## AlN, +1% biaxial strain in the (0001) plane
r2SCAN results
strain energy E_s: 3.100 meV per atom
average in-plane normal stress (+ tensile, − compressive): 4.694 GPa

## BaSr2O3 (space group P-3m1, no. 164), P-3m1 order with 17% unlike pairs
r²SCANh results
remark: doubtful: it includes the strain energy of another functional's geometry
configurational energy relative to the ordered P-3m1 structure containing 33% unlike pairs: 0.230 meV per atom

## MnCo2Pt3Ni2 (space group P4mm, no. 99)
PBEsol results
remark: doubtful
unit-cell parameter c: 13.98 Å

## IrNiCuAl3 (space group Cmcm, no. 63)
WC results
D(E) averaged from about 0.4 eV below to about 0.4 eV above E_F: 0.408 states/eV per atom

## Ca6Mn5O15 (space group R32)
PBE+U results
ΔH_f: -2.56 eV per atom

## NiMn (space group P4/mmm, no. 123), on the lattice of PtMn
LAK results
remark: doubtful: the run may have ended in a false, metastable or unconverged electronic or spin state
D(E) averaged from about 0.4 eV below to about 0.4 eV above E_F: 0.573 states/eV per atom
highest spin magnetic moment among all atomic sites: 4.053 Bohr magnetons

## Ga6TeSe2S3, isolated sheet, -1.6% uniaxial strain along a shortest lattice vector
PBEsol results
remark: doubtful
ionisation energy: 5.88 eV

## HfWN2 (space group P3m1, no. 156)
r²SCAN+SOC results
ΔH_f: -0.69 eV per atom

## K3SbS4 (space group I-43m, no. 217)
MACE-MPA-0 (machine-learned potential) results
ΔH_f: -0.89 eV per atom

## 15R-ZnS (space group R3m)
PBE results
cell parameter a: 3.849 Å
unit-cell parameter c: 47.22 Å
density: 4.007 g/cm³
mean NN distance: 2.357 Å
minimum distance from Zn to its nearest neighbors: 2.357 Å
largest Zn–ligand distance in the first coordination shell: 2.363 Å
experimental value: a = 3.822, c = 46.79 Å (15R, hexagonal axes); ZnS (phase not stated): density 4.08 g/cm³ (CVD material)

## ordered Mg0.25Zn0.75O (space group P3m1, no. 156), +3% uniaxial strain along [0001]
PBEsol results
remark: doubtful
relative permittivity ε_r (electronic contribution, averaged over directions): 4.567

## TmLa (space group P-6m2, no. 187), +1.12% shear strain between [1-100] and [11-20]
PBE results
mean NN distance: 3.680 Å
minimum distance from La to its nearest neighbors: 3.680 Å
largest La–ligand distance in the first coordination shell: 3.751 Å

## FeLa2BiO6 (space group R-3, no. 148)
r2SCAN results
calculated band gap: 0.74 eV

## VMnZn6 (space group P4/mmm)
MACE-MPA-0 (machine-learned potential) results
lowest q = 0 optical phonon frequency ν_opt (minus sign if imaginary): 109.6 cm-1

## Ta3Ga2 (space group P4/mbm, no. 127)
rSCAN results
average volume per atom: 16.5 A^3/atom

## ordered ScAl0.5Ga0.5O3 (space group R3, no. 146)
PBEsol results
ΔH_f: -3.06 eV per atom